First-principles data

LuO2 (lutetium oxide) [#12]; hybrid DFT (HSE06); computed widest gap near the Fermi level: 5.929 eV; computed gap between filled and empty levels: 5.929 eV
La2SnO5 (lanthanum tin oxide) [#55]; DFT (LDA); computed widest gap near the Fermi level: 2.163 eV; computed gap between filled and empty levels: 2.163 eV
Cd3Ga2GeO8 [#8]; hybrid DFT (HSE06); computed widest gap near the Fermi level: 2.079 eV; computed gap between filled and empty levels: 2.079 eV
KNa2Cu3P2 (potassium sodium copper phosphide) [#166]; hybrid DFT (HSE06); computed widest gap near the Fermi level: 1.284 eV; computed gap between filled and empty levels: 1.284 eV
ScGaAlN3 (scandium gallium aluminum nitride) [#186]; hybrid DFT (HSE06); computed widest gap near the Fermi level: 4.206 eV; computed gap between filled and empty levels: 4.206 eV
Cd2Zn3Te5 [R3m], neutral Cd-on-Te antisite (site 3 of 5), 40-atom cell; OFR2; computed widest gap near the Fermi level: 0.588 eV [observed: Cd0.4Zn0.6Te (alloy, zincblende, F-43m): optical gap 1.7 eV (film, direct, thermally evaporated, annealed at 400 C in Ar, UV-VIS-NIR spectroscopy)]
Cs4Ti3S14 [C2/c], Nb substituting for Ti (8-fold site), 1 in 6; DFT (PBEsol); computed widest gap near the Fermi level: 1.020 eV; computed gap between filled and empty levels: 0.153 eV
Al2PBi [#122]; MN15-L; computed widest gap near the Fermi level: 1.153 eV; computed gap between filled and empty levels: 1.153 eV
ordered Sc0.875Ga0.125N [#12], neutral scandium-site vacancy (V_{Sc}) (site 4 of 4), 32-atom cell; DFT (r2SCAN); computed widest gap near the Fermi level: 0.891 eV; computed gap between filled and empty levels: 0.000 eV
chalcopyrite-type ZnGeP2; hybrid DFT (HSE06); computed widest gap near the Fermi level: 1.925 eV; computed gap between filled and empty levels: 1.925 eV [observed: band gap 2.2 eV (chalcopyrite, 0 K, direct)]
La-Cu-Ga compound LaCu4Ga [#216], zinc incorporated on the copper sublattice (Zn_{Cu}), 1 in 16; hybrid DFT (HSE06); computed widest gap near the Fermi level: 0.302 eV; computed gap between filled and empty levels: 0.000 eV
ordered MgS0.5Te0.5 [#160], neutral magnesium-site vacancy (V_{Mg}) (next to 1 S and 3 Te), 64-atom cell; GW (G₀W₀@r2SCAN); computed widest gap near the Fermi level: 1.466 eV; computed gap between filled and empty levels: 1.148 eV
CaPbTi2O6 (calcium lead titanium oxide) [#38], neutral oxygen-site vacancy (V_{O}) (site 1 of 4), 30-atom cell; SCAN+rVV10; computed widest gap near the Fermi level: 2.244 eV; computed gap between filled and empty levels: 0.324 eV
Ra2ScSbO6 [#225], magnesium incorporated on the scandium sublattice (Mg_{Sc}), 1 in 4; DFT (PBEsol); computed widest gap near the Fermi level: 3.066 eV; computed gap between filled and empty levels: 0.000 eV
Al7P2As5 [#44]; hybrid DFT (HSE06); computed widest gap near the Fermi level: 1.985 eV; computed gap between filled and empty levels: 1.985 eV
TlAsTe2 [#160], neutral thallium-site vacancy (V_{Tl}), 28-atom cell; hybrid DFT (HSE06); computed widest gap near the Fermi level: 0.901 eV; computed gap between filled and empty levels: 0.000 eV [observed: undoped TlAsTe2 (amorphous): optical gap 0.62 eV (300 K)]
ordered In0.625Al0.375As [#8], neutral indium-site vacancy (V_{In}) (site 2 of 5), 32-atom cell; PBEsol0 (remark: doubtful: the moment doesn't fit the electron count, so bands are partly filled on this k-mesh); computed widest gap near the Fermi level: 0.395 eV; computed gap between filled and empty levels: 0.000 eV; net spin moment of the cell: 1.5 μB; largest spin moment on one atom: 0.371 μB
Ca3BPO3 [P63/mmc], Ge substituting for B, 1 in 6; mBEEF; computed widest gap near the Fermi level: 2.396 eV; computed gap between filled and empty levels: 0.498 eV
Na3Ca2TaO6 (sodium calcium tantalum oxide) [#70], nitrogen incorporated on the oxygen sublattice (N_{O}) (site 1 of 2), 1 in 12; B3LYP; computed widest gap near the Fermi level: 2.596 eV; computed gap between filled and empty levels: 2.595 eV; net spin moment of the cell: 1 μB; largest spin moment on one atom: 0.701 μB
Ca3Mg2Cu2As4 (calcium magnesium copper arsenide) [#164]; DFT (PBEsol); computed widest gap near the Fermi level: 0.247 eV; computed gap between filled and empty levels: 0.247 eV
α-CuInSe2; hybrid DFT (HSE06); computed widest gap near the Fermi level: 0.769 eV; computed gap between filled and empty levels: 0.769 eV [observed: band gap 1.04 eV (chalcopyrite, 300 K)]
Y3Sc4N7 (yttrium scandium nitride) [#71], sulfur incorporated on the nitrogen sublattice (S_{N}) (site 3 of 4), 1 in 14; hybrid DFT (HSE06); computed widest gap near the Fermi level: 0.999 eV; computed gap between filled and empty levels: 0.000 eV
spinel ZnGa2O4 [Fd-3m], Co substituting for Ga, 1 in 8; hybrid DFT (HSE06); computed widest gap near the Fermi level: 4.381 eV; computed gap between filled and empty levels: 4.381 eV
Cu2ZnSnS4 (copper zinc tin sulfide) [#82], lutetium incorporated on the tin sublattice (Lu_{Sn}), 1 in 4; hybrid DFT (HSE06); computed widest gap near the Fermi level: 1.444 eV; computed gap between filled and empty levels: 0.000 eV